First-principles data

Compound & Case & Theory & Remark & Activation energy from the adsorbed state [eV] & Saddle-point energy relative to the isolated reactants [eV] \\
\hline
MoF$_{6}$-reacted amorphous MoO$_{3}$ (4.1 OH/nm², molybdenum native-oxide model), i.e. after O-H* + MoF$_{6}$ → O-MoF$_{5}$* + HF & reaction MoF5* + H2 → MoHF4* + HF, surface cell area 1.46 nm² & ωB97M-V//r2SCAN+rVV10 & not checked against measurements; from a constrained structure, not a true saddle; one patch of a glass that a learned potential made; the precursor's own reaction is doubtful & 1.61 & 1.52 \\